DFT results

B1 H1 O4 Zn2 (10-1) surface (P21, No. 4) by r2SCAN+rVV10 → ionization potential (semilocal DFT) 5.75 eV, E_vac − E_CBM (semilocal DFT) 2.18 eV
zinc-blende AlP (F-43m), (110) surface, against: Si by r2SCAN+rVV10 → ionization potential (semilocal DFT) 5.95 eV, E_vac − E_CBM (semilocal DFT) 4.08 eV